Calculated properties

We ran r²SCAN + T-matrix on a Zn interstitial (Zn$_\text{i}$) in wurtzite gallium(III) nitride (neutral charge state) (remark: not checked against measurements) and found that its lowest-lying phonon scattering resonance frequency, phase-shift derived, sharp or broad is 2.9 THz.